{"formula": "Ti6RhIr", "sg": "R-3, no. 148", "xc": "PBE", "cell volume per atom [A^3/atom]": 16}
{"formula": "Mg2FeO3", "sg": "C2/m, no. 12", "xc": "r2SCAN+U", "cell volume per atom [A^3/atom]": 10}
{"formula": "LuSiB", "sg": "P-6m2, no. 187", "xc": "r2SCAN", "cell volume per atom [A^3/atom]": 14}
{"formula": "Na6VO5Br", "sg": "F-43m, no. 216", "xc": "r2SCAN", "cell volume per atom [A^3/atom]": 17}